| Compound | Space group | System | Method | Remark | Result |
|---|---|---|---|---|---|
| rhombohedral In₂Tl₂CdAs₄Se | R3m | - | DFT (PBE) | - | calculated electronic band gap 0.00 eV |
| tetragonal Ga₃P₂As | I4̄m2 | neutral P monovacancy, 30-atom cell | DFT (PBEsol) | doubtful | total magnetization of the cell 0.498 μ_B; highest spin moment of any atom 0.034 μ_B |
| orthorhombic Al₂VSc(110) surface | Pmmm | 9.1 Å film | RPBE | - | E_vac − EF 3.75 eV |
| orthorhombic Nb₂ZrHfO₈ | Pmm2 | neutral O monovacancy (site 4 of 6), 24-atom cell | DFT (PBE) | - | N(E) within ~0.4 eV of EF 0.313 states/eV per atom |